GdNbSe4 in C2/c
functional: GGA-PBEsol
density of states within about 0.4 eV of the Fermi energy: 0.206 states/eV per atom
near-E_F spin polarization: -9.96 %
maximum atom-resolved spin moment: 6.769 μ_B

Y3MoO6 in R-3, +1% biaxial strain in the (10-10) plane
functional: r²SCAN
remark: doubtful: a missing or small moment may come from starting with too little spin, or none
density of states within about 0.4 eV of the Fermi energy: 0.543 states/eV per atom
strain energy: -0.414 meV per atom
half-trace of the in-plane stress tensor (compression negative): 0.545 GPa

AlB7P6As2 in P3m1
functional: SCAN
density of states within about 0.4 eV of the Fermi energy: 0.143 states/eV per atom

TaNi in Pmma
functional: v2-sregTM
density of states within about 0.4 eV of the Fermi energy: 0.890 states/eV per atom